r²SCAN+U+rVV10 predicts that Fe2InI8 (Cm) has a first-neighbor distance r(Fe–I) of 2.50 Å and a first-neighbor distance r(In–I) of 2.86 Å.